Simulation summary

| crystal | case | functional | remark | conduction band minimum below the vacuum level [eV] |
|---|---|---|---|---|
| CuAsO2 | neutral O vacancy (V_O) in a sheet, periodic cell with 32 atoms | TM | doubtful | 2.7 |